DFT results

Q: What does PBE give for FeNiTe2 [#164] (biaxially strained by -3.6% in the (11-20) plane)?
A: The calculated band gap is 0.0 eV.

Q: What does PBE+D3(BJ) give for In3GaTe2Se2 [P3m1]?
A: The calculated band gap is 0.2 eV.